{"compound": "dissociation Al(C2H5)(acac)* → Al(C2H5)* + acac* on the Al/Ni-terminated NiAl(110) surface", "system": "acac: acetylacetonate", "method": "RPBE//rev-vdW-DF2", "remark": "this method puts whole depositions too far uphill", "reaction energy (each species adsorbed separately) [eV]": 0.79}
{"compound": "surface step CH3CH2OH* + F* → CH3CH2O* + HF* on the (111) face of iridium", "method": "r²SCAN+rVV10//rev-vdW-DF2", "remark": "not checked against measurements", "reaction energy (each species adsorbed separately) [eV]": 0.26}
{"compound": "the reaction Al(CH3CH(CH2)CH3)2F* → Al(CH3CH(CH2)CH3)2* + F* on Al-terminated Al3Ti(110)", "method": "r²SCAN+rVV10//rev-vdW-DF2", "remark": "this method puts whole depositions too far uphill", "reaction energy (each species adsorbed separately) [eV]": 0.44}
{"compound": "surface step CH2CHCO* + O* → CHCHCO* + OH* on the (111) face of rhodium", "method": "optB88-vdW//rev-vdW-DF2", "remark": "not checked against measurements", "reaction energy (each species adsorbed separately) [eV]": 0.35}
{"compound": "the reaction CHCHCHCHCC* + O* → CCHCHCHCC* + OH* on Mo(111)", "method": "RPBE//rev-vdW-DF2", "remark": "not checked against measurements", "reaction energy (each species adsorbed separately) [eV]": -0.12}
{"compound": "carbon-depositing step CCHCCHC* → CHCCHC* + C* on the (10-11) face of ruthenium", "method": "r²SCAN+rVV10//rev-vdW-DF2", "remark": "not checked against measurements", "reaction energy (each species adsorbed separately) [eV]": -0.91}
{"compound": "Br atom transfer from adsorbed SiBrI2 to the Si-terminated (112) surface of tetragonal WSi2, leaving SiI2*", "method": "r²SCAN+rVV10//rev-vdW-DF2", "remark": "not checked against measurements; a pose with a barely broken bond is lower", "reaction energy (each species adsorbed separately) [eV]": -0.61}
{"compound": "Si(100)-(2×1), with one H on each dimer atom", "system": "reaction Si-H* + SiH3(NSi2H6) → Si-SiH3* + disilazane, 1.18 nm² cell", "method": "HSE06-D3(BJ)//r²SCAN+rVV10", "remark": "not checked against measurements", "reaction energy (from the separated reactants to the adsorbed products) [eV]": -0.34, "reaction energy (from the separated reactants to the separated products) [eV]": 0.06, "desorption energy of the gaseous product [eV]": 0.40}
{"compound": "hydroxylated α-Al2O3(0001), with 15.3 bridging OH per nm²", "system": "reaction O-H* + O-Mg(C5H5)* → (O)2Mg* + CpH (later ligand exchange; following O-H* + MgCp2 → O-Mg(C5H5)* + CpH; the grafted Mg is bonded to one O and two OH of the surface), 1.37 nm² cell", "method": "r²SCAN+rVV10", "remark": "not checked against measurements", "reaction energy (to the separated products) [eV]": 1.69, "reaction energy (to the adsorbed products, before desorption) [eV]": 0.79, "desorption energy of the gaseous product [eV]": 0.90}
{"compound": "decomposition of surface-bound CH3CCH to CH3CC* and H* on Ru/Si-terminated CsCl-type RuSi (110)", "method": "rev-vdW-DF2", "remark": "not checked against measurements", "reaction energy (each species adsorbed separately) [eV]": 0.27}
{"compound": "bare (110) face of tungsten", "system": "reaction Hf(NEtMe)4 → C12H31HfN4* + H* (by C-H scission; Hf(NEtMe)4 = tetrakis(ethylmethylamido)hafnium) at a full inhibitor layer of butylphosphonic acid (bound by BuPO3H2 → PC4H10O3* + ½ H2; 5.4 per nm²), less one molecule per cell,, surface cell area 1.48 nm²", "method": "r²SCAN+rVV10", "remark": "not checked against measurements; the reference layer relaxed to a lower form", "reaction energy (from the separated reactants to the adsorbed products) [eV]": 1.43}
{"compound": "reaction SiH2SiH2* → 2 SiH2* on Si-terminated C54-TiSi2(111)", "method": "RPBE//rev-vdW-DF2", "remark": "not checked against measurements", "reaction energy (each species adsorbed separately) [eV]": -0.15}
{"compound": "a-Si3N4 surface model with 4.3 NH2 sites and 4.3 NH sites per nm²", "system": "etch step (*N)2(*NH)SiF + HF(g) → (*N)2SiF2 + *NH2 (HF breaking the Si-N back bond (to *NH)), site: Si, initial bonds: F 1.61 Å, N 1.70 Å, N 1.78 Å, N 1.82 Å, bond broken: 1.70 Å, cell area: 1.16 nm²", "method": "rev-vdW-DF2//r²SCAN+rVV10", "remark": "not checked against measurements; one patch of a glass that a learned potential made; one site of one small amorphous model; other bonds change too; the surface is metastable, as it has a lower form", "reaction energy (from the separated reactants to the product, at the best site found) [eV]": 1.09}
{"compound": "Co(0001) with 4.8 Cl per nm² on its terrace", "system": "etch step *CoCl2 + *Cl → CoCl3(g) (the Co is an adatom, and takes Cl from the terrace), 0.84 nm² cell", "method": "r²SCAN+rVV10", "remark": "not checked against measurements", "reaction energy (to the adsorbed products, before desorption) [eV]": -0.15}
{"compound": "reaction SiH3I* → SiH2I* + H* on Si-terminated ZrSi2(021) (axes c < a < b)", "method": "RPBE//rev-vdW-DF2", "remark": "not checked against measurements", "reaction energy (each species adsorbed separately) [eV]": -1.12}
{"compound": "Ga2O3(010) (β phase, bare surface)", "system": "ligand transfer O* + MoF6 → O-MoF5* + F*, which hands F to a top Ga atom (originally bonded to 3 O), 1.37 nm² supercell", "method": "rev-vdW-DF2//r²SCAN+rVV10", "remark": "not checked against measurements; other bonds change too; the surface is metastable, as it has a lower form", "reaction energy (from the separated reactants to the product, at the best site found) [eV]": -2.85}
{"compound": "reaction C2H5* → CH3* + CH2* on Al-terminated γ-TiAl(110)", "method": "optB88-vdW//rev-vdW-DF2", "remark": "not checked against measurements", "reaction energy (each species adsorbed separately) [eV]": -0.15}
{"compound": "SiO2 (amorphous, Si:OH = 6:1, model formula Si36O75H6)", "system": "reaction Si-OH + HF → Si-F + H2O of one molecule with one Si-OH bond, averaged over 3 representative bonds", "method": "r²SCAN on r²SCAN+rVV10 geometries", "remark": "the same calculation in r2SCAN+rVV10 missed its lab check on reaction energies; the glass is a bond-switching model", "reaction energy (from the free gas and the empty glass, with the by-product removed to the gas, negative if favourable) [eV]": -0.33}
{"compound": "bare TiN(100) slab", "system": "reaction NMe3 → C3H8N* + H* (by C-H scission, on the surface's metal atoms; NMe3 = trimethylamine), surface cell area 1.16 nm²", "method": "r²SCAN+rVV10", "remark": "not checked against measurements", "reaction energy (from the separated reactants to the adsorbed products) [eV]": -0.38}
{"compound": "otherwise unpassivated Si(001)-(2×1)", "system": "reaction H* + H* → H2(g) (recombinative desorption) at neighbouring atoms of two dimers in one row (Si-H and Sn-H), 2.36 nm² supercell", "method": "RPBE//r²SCAN+rVV10", "remark": "not checked against measurements; a state with two lone dangling bonds may have a lower, spin-polarized form", "reaction energy (to the separated products) [eV]": 0.45, "reaction energy (to the adsorbed products, before desorption) [eV]": 0.76}
{"compound": "reaction SiOH* → OH* + Si* on Si-terminated hexagonal MoSi2(10-11)", "method": "RPBE//rev-vdW-DF2", "remark": "not checked against measurements", "reaction energy (each species adsorbed separately) [eV]": 0.04}
{"compound": "CH2C(C)NCHC(ads) → CHC(C)NCHC(ads) + H(ads) on the Ni(111) surface", "method": "r²SCAN+rVV10//rev-vdW-DF2", "remark": "not checked against measurements", "reaction energy (each species adsorbed separately) [eV]": 0.18}
{"compound": "In0.25Ga0.75N(0001) with H background coverage around the reaction site", "system": "reaction NH2* + H* → NH3(g) (recombinative desorption) at two neighbouring top atoms (Ga-NH2 and Ga-H), H-covered to 0.75 monolayer, 1.11 nm² periodic surface cell", "method": "r²SCAN+rVV10", "remark": "not checked against measurements; one random arrangement of the alloy", "reaction energy (to the separated products) [eV]": 2.63, "reaction energy (to the adsorbed products, before desorption) [eV]": 0.88, "desorption energy of the gaseous product [eV]": 1.75}
{"compound": "amorphous TiO2 with 4.1 OH/nm²", "system": "reaction O-H* + RuO4 → O-RuO3(OH)*, surface cell area 1.46 nm²", "method": "r²SCAN+rVV10", "remark": "not checked against measurements; one patch of a glass that a learned potential made", "reaction energy (from the separated reactants to the adsorbed products) [eV]": 0.04}